DFT results

amorphous InGaZnO4, O atom (bonded to 1 In, 2 Ga and 1 Zn; 3.75 Å from the defect) at an O vacancy (charge 0; the missing O was bonded to 1 In, 1 Ga and 1 Zn; nearest metals In at 1.4 Å, Ga at 1.6 Å, Zn at 2.3 Å, Zn at 2.8 Å and Zn at 3.0 Å) / r²SCAN (remark: such values missed their lab check; a learned potential made the glass) / nuclear quadrupole coupling constant C_Q of ¹⁷O -3.32 MHz / quadrupolar asymmetry parameter η_Q 0.55